At the Boltzmann equation in PET-MAD, on a structure that the potential relaxed and DFT didn't level, ordered Mg0.5Zn0.5S (#115) (temperature: 300) shows a share of the lattice thermal conductivity that is tunnelling between modes at 300 K by the Boltzmann equation in a learned potential of 0.33 %, a share of the heat-carrying phonons' scattering that is by four-phonon collisions at 300 K by the Boltzmann equation in a learned potential of 9.0 %, a free path beyond which half of the heat is carried at 300 K by the Boltzmann equation in a learned potential of 109.4 nm, a lattice thermal conductivity along a at 300 K by the Boltzmann equation in a learned potential of 22.46 W/(m K), a lattice thermal conductivity along b at 300 K by the Boltzmann equation in a learned potential of 22.46 W/(m K) and a lattice thermal conductivity along c at 300 K by the Boltzmann equation in a learned potential of 17.16 W/(m K).

According to r2SCAN+rVV10, CsGe7P15 (#160) (temperature: 300) has a lattice thermal conductivity along c at 300 K by the Boltzmann equation in r2SCAN of 7.69 W/(m K).

According to r2SCAN+rVV10, a (110)-oriented surface of half-Heusler BiHfRh has a surface energy of 1.72 J/m2.

At the Boltzmann equation in the hybrid HSE06 level, Ag2PdPtS4 (#12) (temperature: 300) shows a mean lattice thermal conductivity at 300 K by the Boltzmann equation in HSE06 of 11.71 W/(m K), a lattice thermal conductivity in HSE06 at 300 K in the worst direction of 5.67 W/(m K), a ratio of the lattice thermal conductivity in HSE06 at 300 K in the best direction to that in the worst of 3, a mean width of the phonons, as a share of their frequency, in HSE06 at 300 K of 1.5 % and a share of the lattice thermal conductivity that is tunnelling between modes at 300 K by the Boltzmann equation in HSE06 of 0.81 %.

According to DFT-r2SCAN, Be2GeS4 (#121) has a density of 2.95 g/cm³, an energy above competing phases of 37 meV/atom and a cohesive energy of 4.16 eV/atom.

According to r2SCAN+rVV10, H6PdSr (#216) has a bulk modulus of 28 GPa.

At the r2SCAN's bands fitted to HSE06's (with spin-orbit coupling) level, ordered Mg0.75Cd0.25Sb2 (#21) (temperature: 600, bands: hse06, carriers: holes, doping: 19) shows a band gap of the bands used, in HSE06 with spin-orbit coupling of 1.22 eV.

At the DFT-r2SCAN level, CdCr2Te4 (#227) shows a theoretical least direct gap of 0.37 eV.

According to the bands' velocities (r2SCAN, with PBEsol's spin-orbit correction), B19 IrMo (#51) (spin-orbit: if heavy) has a plasma energy in r2SCAN, with any correction for spin-orbit coupling of 6.45 eV.

According to isotropic Eliashberg theory in r2SCAN, GeS3Sc4 (#47) (spin-orbit: if heavy) has a superconducting temperature by isotropic Eliashberg theory in r2SCAN, with any correction for spin-orbit coupling of 0.3 K.

According to DFT-r2SCAN, a (011)-oriented surface of Be7GeN6 (#21) has a surface energy of 1.94 J/m2.

According to r2SCAN0, Lu4Be3O9 (Pnn2) has a theoretical least direct gap of 7.03 eV, a density of 7.47 g/cm³ and an energy above competing phases of 169 meV/atom.